Within r2SCAN+U+rVV10, CoInTeO5 in P3 (remark: the magnetic order is undecided) is found to have a largest atomic moment of 2.66 μB, a magnetisation of 0.00 T and a lead of parallel spins over the best other order of -5 meV per magnetic atom. Within r2SCAN+rVV10, hexagonal Ga3FeO6 in P-6m2 is found to have a largest atomic moment of 3.50 μB and a lead of parallel spins over the best other order of -453 meV per magnetic atom. Within r2SCAN+U, monoclinic Ti3O2 in C2/m is found to have a largest atomic moment of 0.97 μB and a magnetisation of 0.00 T. cubic Pd2RbF6 in Fd-3m was studied in r2SCAN, where its largest atomic moment equals 1.06 μB, its magnetisation equals 0.23 T, its size of the spin polarisation at Fermi level equals 100 % and its lead of parallel spins over the best other order equals 23 meV per magnetic atom. Within r2SCAN+U, La2CoIrO6 in P21/c is found to have a largest atomic moment of 2.60 μB, a magnetisation of 0.37 T and a lead of parallel spins over the best other order of 6 meV per magnetic atom. Within r2SCAN, MnGeO4 in Pmn21 is found to have a largest atomic moment of 2.42 μB, a magnetisation of 0.00 T and a lead of parallel spins over the best other order of -30 meV per magnetic atom. triclinic NiCuYS4 in P-1 was studied in r2SCAN+rVV10, where its largest atomic moment equals 1.23 μB, its magnetisation equals 0.00 T and its lead of parallel spins over the best other order equals -96 meV per magnetic atom. cubic CoMn22B6 in Fm-3m was studied in r2SCAN, where its largest atomic moment equals 3.56 μB, its magnetisation equals 0.30 T, its size of the spin polarisation at Fermi level equals 29 % and its lead of parallel spins over the best other order equals -224.7 meV per magnetic atom. Within r2SCAN, Cr2Ga3Si in Cmcm is found to have a largest atomic moment of 2.31 μB, a magnetisation of 0.00 T, a size of the spin polarisation at Fermi level of 0.00 % and a lead of parallel spins over the best other order of -121 meV per magnetic atom. tetragonal RuTi2Si in I4/mcm was studied in r2SCAN (remark: the magnetic order is undecided), where its largest atomic moment equals 0.50 μB, its magnetisation equals 0.20 T, its size of the spin polarisation at Fermi level equals 14 % and its lead of parallel spins over the best other order equals 2 meV per magnetic atom. monoclinic Ca4SrSi2 in C2/c was studied in r2SCAN (remark: the magnetic order is undecided), where its largest atomic moment equals 0.09 μB, its magnetisation equals 0.10 T and its size of the spin polarisation at Fermi level equals 56 %. orthorhombic MnLi3N2 in Ibam was studied in r2SCAN, where its largest atomic moment equals 2.91 μB, its magnetisation equals 0.21 T, its size of the spin polarisation at Fermi level equals 37 % and its lead of parallel spins over the best other order equals -115 meV per magnetic atom. orthorhombic ScFeSe3 in Cmc21 was studied in r2SCAN+rVV10, where its largest atomic moment equals 3.47 μB, its magnetisation equals 0.00 T and its lead of parallel spins over the best other order equals -299 meV per magnetic atom. Within r2SCAN, tetragonal VHfMg2 in P4/m is found to have a largest atomic moment of 1.96 μB, a magnetisation of 0.00 T and a size of the spin polarisation at Fermi level of 0.00 %. Within r2SCAN+rVV10, monoclinic VLaP2 in Cm is found to have a largest atomic moment of 1.66 μB, a magnetisation of 0.01 T, a size of the spin polarisation at Fermi level of 12 % and a lead of parallel spins over the best other order of -82 meV per magnetic atom. Within r2SCAN, trigonal Fe6CrW3Ge2 in P3m1 is found to have a largest atomic moment of 2.65 μB, a magnetisation of 1.21 T, a size of the spin polarisation at Fermi level of 53 % and a lead of parallel spins over the best other order of 13 meV per magnetic atom.